Relaxed structures from a DFT study of AlH(CH3) adsorbed on Al-terminated NiAl(100)

They can include metastable forms and reference structures, such as a clean host or a free molecule. Learned potentials proposed many of the starting structures, and made any amorphous part.

A slab (Al49CH4Ni36), relaxed in rev-vdW-DF2 with the first 48 atoms held:
90
Lattice="10.3862 0 0 -3.9947 9.5872 0 0 0 25" pbc="T T F"
Al 1.997 0.4 6
Al 5.992 1.198 6
Al -0.399 1.997 6
Al 3.595 2.796 6
Al 7.59 3.595 6
Al 1.198 4.394 6
Al 5.193 5.193 6
Al -1.198 5.992 6
Al 2.796 6.791 6
Al 6.791 7.59 6
Al 0.399 8.389 6
Al 4.394 9.188 6
Ni 0 0 7.44
Ni 3.995 0.799 7.44
Ni 7.989 1.598 7.44
Ni 1.598 2.397 7.44
Ni 5.593 3.196 7.44
Ni -0.799 3.995 7.44
Ni 3.196 4.794 7.44
Ni 7.19 5.593 7.44
Ni 0.799 6.392 7.44
Ni 4.794 7.19 7.44
Ni -1.598 7.989 7.44
Ni 2.397 8.788 7.44
Al 1.997 0.4 8.881
Al 5.992 1.198 8.881
Al -0.399 1.997 8.881
Al 3.595 2.796 8.881
Al 7.59 3.595 8.881
Al 1.198 4.394 8.881
Al 5.193 5.193 8.881
Al -1.198 5.992 8.881
Al 2.796 6.791 8.881
Al 6.791 7.59 8.881
Al 0.399 8.389 8.881
Al 4.394 9.188 8.881
Ni 0 0 10.321
Ni 3.995 0.799 10.321
Ni 7.989 1.598 10.321
Ni 1.598 2.397 10.321
Ni 5.593 3.196 10.321
Ni -0.799 3.995 10.321
Ni 3.196 4.794 10.321
Ni 7.19 5.593 10.321
Ni 0.799 6.392 10.321
Ni 4.794 7.19 10.321
Ni -1.598 7.989 10.321
Ni 2.397 8.788 10.321
Al 2.781 6.823 11.746
Al 2.01 0.403 11.764
Al 5.997 1.182 11.785
Al -0.395 2.006 11.755
Al 3.604 2.79 11.762
Al 7.611 3.593 11.781
Al 1.174 4.399 11.769
Al 5.219 5.19 11.771
Al -1.211 5.992 11.793
Al 6.785 7.571 11.769
Al 0.387 8.401 11.794
Al 4.386 9.174 11.763
Ni 3.187 4.839 13.091
Ni 8.044 1.561 13.214
Ni 1.617 2.418 13.175
Ni 5.59 3.192 13.195
Ni 0.816 6.381 13.244
Ni 4.768 7.149 13.23
Ni -1.664 8.019 13.249
Ni -3.99 9.581 13.184
Ni 4 0.84 13.328
Ni -0.778 3.997 13.316
Ni 7.184 5.557 13.33
Ni 2.382 8.777 13.324
Al 1.965 0.443 14.614
Al 6.032 1.228 14.631
Al -0.358 1.972 14.605
Al 3.581 2.877 14.647
Al 7.591 3.533 14.621
Al -1.178 6.024 14.626
Al 2.794 6.767 14.625
Al 6.736 7.588 14.616
Al 0.347 8.38 14.617
Al 4.43 9.168 14.599
Al 1.235 4.354 14.696
Al 5.175 5.134 14.696
H 2.886 6.483 16.289
Al 3.192 4.729 16.581
C 3.205 4.682 18.551
H 3.378 3.654 18.905
H 2.244 5.028 18.96
H 4.003 5.322 18.956

A slab (Al49CH4Ni36), relaxed in rev-vdW-DF2 with the first 48 atoms held:
90
Lattice="10.3862 0 0 -3.9947 9.5872 0 0 0 25" pbc="T T F"
Al 1.997 0.4 6
Al 5.992 1.198 6
Al -0.399 1.997 6
Al 3.595 2.796 6
Al 7.59 3.595 6
Al 1.198 4.394 6
Al 5.193 5.193 6
Al -1.198 5.992 6
Al 2.796 6.791 6
Al 6.791 7.59 6
Al 0.399 8.389 6
Al 4.394 9.188 6
Ni 0 0 7.44
Ni 3.995 0.799 7.44
Ni 7.989 1.598 7.44
Ni 1.598 2.397 7.44
Ni 5.593 3.196 7.44
Ni -0.799 3.995 7.44
Ni 3.196 4.794 7.44
Ni 7.19 5.593 7.44
Ni 0.799 6.392 7.44
Ni 4.794 7.19 7.44
Ni -1.598 7.989 7.44
Ni 2.397 8.788 7.44
Al 1.997 0.4 8.881
Al 5.992 1.198 8.881
Al -0.399 1.997 8.881
Al 3.595 2.796 8.881
Al 7.59 3.595 8.881
Al 1.198 4.394 8.881
Al 5.193 5.193 8.881
Al -1.198 5.992 8.881
Al 2.796 6.791 8.881
Al 6.791 7.59 8.881
Al 0.399 8.389 8.881
Al 4.394 9.188 8.881
Ni 0 0 10.321
Ni 3.995 0.799 10.321
Ni 7.989 1.598 10.321
Ni 1.598 2.397 10.321
Ni 5.593 3.196 10.321
Ni -0.799 3.995 10.321
Ni 3.196 4.794 10.321
Ni 7.19 5.593 10.321
Ni 0.799 6.392 10.321
Ni 4.794 7.19 10.321
Ni -1.598 7.989 10.321
Ni 2.397 8.788 10.321
Al 3.61 2.765 11.746
Al 2.006 0.413 11.763
Al 6.005 1.186 11.794
Al -0.394 2.016 11.769
Al 7.602 3.595 11.793
Al 1.172 4.397 11.771
Al 5.217 5.188 11.768
Al -1.219 5.995 11.781
Al 2.787 6.797 11.762
Al 6.787 7.582 11.755
Al 0.395 8.405 11.785
Al 4.381 9.185 11.763
Ni 3.204 4.748 13.091
Ni 10.382 0.007 13.183
Ni 8.055 1.569 13.249
Ni 1.623 2.438 13.229
Ni 5.574 3.206 13.244
Ni 0.803 6.395 13.195
Ni 4.775 7.171 13.174
Ni -1.651 8.026 13.214
Ni 4.009 0.809 13.324
Ni -0.793 4.029 13.331
Ni 7.17 5.591 13.317
Ni 2.393 8.747 13.327
Al 1.962 0.419 14.599
Al 6.044 1.207 14.617
Al -0.345 1.999 14.616
Al 3.596 2.82 14.625
Al 7.569 3.564 14.627
Al -1.199 6.054 14.621
Al 2.812 6.71 14.647
Al 6.749 7.616 14.605
Al 0.36 8.359 14.631
Al 4.428 9.145 14.614
Al 1.215 4.452 14.697
Al 5.155 5.234 14.694
H 3.516 3.105 16.289
Al 3.191 4.856 16.58
C 3.183 4.902 18.551
H 2.925 5.91 18.908
H 2.445 4.195 18.959
H 4.172 4.639 18.955
